Simulation summary

[rVV10] nitrogen [C2221], at a pressure of 3 GPa: average volume per atom = 15.0 Å³/atom